DFT results

At the MACE-MPA-0 (machine-learned potential) level, ilmenite-type magnesium titanate (101̄1) (16.7 Å thick film) shows a surface energy γ of 1.21 J m⁻².